Simulation summary

Formula; Symmetry; Method; Cell volume per atom [Å^3/atom]
monoclinic Hg3ZnSeS2Te; Cm; GGA-PBEsol; 27